DFT results

YRh5 in P6/mmm; r²SCAN; ε′(633 nm) -14; imaginary dielectric function ε2(633 nm) 22
La4GeAs2 in I-42d; r2SCAN+rVV10; ε′(633 nm) 2.7; imaginary dielectric function ε2(633 nm) 8.1
Pd8Ge2S in C2/m; r²SCAN; ε′(633 nm) -0.25; imaginary dielectric function ε2(633 nm) 20
BaBi3 in Pm-3m; r2SCAN+rVV10; ε′(633 nm) -18; imaginary dielectric function ε2(633 nm) 16
Ag2Ga5Al4 in C2/m; r²SCAN; ε′(633 nm) -46; imaginary dielectric function ε2(633 nm) 27
Sc2MgRh2 in P4/mbm; r²SCAN; ε′(633 nm) -0.06; imaginary dielectric function ε2(633 nm) 15
NiPdZnGa in F-43m; r²SCAN; ε′(633 nm) -4.7; imaginary dielectric function ε2(633 nm) 7.9
ordered Ta0.5Nb0.5Mo2 in Cmmm; r²SCAN; ε′(633 nm) -0.23; imaginary dielectric function ε2(633 nm) 25
Mg4Ru2GeSi in P-6m2; r²SCAN; ε′(633 nm) -3.3; imaginary dielectric function ε2(633 nm) 10
LaRh6SiAs3 in P-6m2; r²SCAN; ε′(633 nm) 8.1; imaginary dielectric function ε2(633 nm) 23
K2PaTe3O12 in R-3m; r²SCAN; ε′(633 nm) 3.1; imaginary dielectric function ε2(633 nm) 0.27
PaCu4Al2 in I4/mmm; r²SCAN; ε′(633 nm) 0.55; imaginary dielectric function ε2(633 nm) 29
TiPdB in Cmcm; r²SCAN; ε′(633 nm) 4.4; imaginary dielectric function ε2(633 nm) 21
Zr6GaP2 in P-62m; r²SCAN; ε′(633 nm) -6.8; imaginary dielectric function ε2(633 nm) 28
Sc6Rh5Ir in Cmmm; r²SCAN; ε′(633 nm) -7.0; imaginary dielectric function ε2(633 nm) 10
CuZn5 in Pmma; r²SCAN; ε′(633 nm) -3.6; imaginary dielectric function ε2(633 nm) 45
Y4CuGa12 in Im-3m; r²SCAN; ε′(633 nm) -16; imaginary dielectric function ε2(633 nm) 35
La3NiSn in P63/mmc; r²SCAN; ε′(633 nm) -2.6; imaginary dielectric function ε2(633 nm) 23
Hf4CN3 in Pm-3m; r²SCAN; ε′(633 nm) -11; imaginary dielectric function ε2(633 nm) 2.9
MgCu2In in P63/mmc; r²SCAN; ε′(633 nm) -11; imaginary dielectric function ε2(633 nm) 30
Ni4ZnGa3 in P4/mmm; r²SCAN; ε′(633 nm) -2.5; imaginary dielectric function ε2(633 nm) 9.0
V4Ru5Pd in P4/mmm; r²SCAN; ε′(633 nm) 3.7; imaginary dielectric function ε2(633 nm) 43
Ba2AlGe in Amm2; r²SCAN; ε′(633 nm) 6.6; imaginary dielectric function ε2(633 nm) 13
MgNiRh in Imma; r²SCAN; ε′(633 nm) -13; imaginary dielectric function ε2(633 nm) 18